Calculated properties

crystal & space group & functional & bulk modulus [GPa] \\
\hline
AgPt2Se3 & P-3m1 & DFT-r2SCAN & 63 \\
hexagonal Zr₅Bi₃S & #193 & DFT-r2SCAN & 110 \\
rhombohedral Ba₄HfO₆ & #167 & DFT-r2SCAN & 84 \\
monoclinic Pd₄Ag₂Au₃ & #12 & DFT-r2SCAN & 154 \\
SrCaMg2In4 & R-3m & DFT-r2SCAN & 34 \\
orthorhombic CaLaCu₃ & #63 & DFT-r2SCAN & 52 \\
triclinic Zr₂MoO₆ & #2 & r2SCAN+U & 229 \\
orthorhombic Sr₂AgGa & #38 & DFT-r2SCAN & 30 \\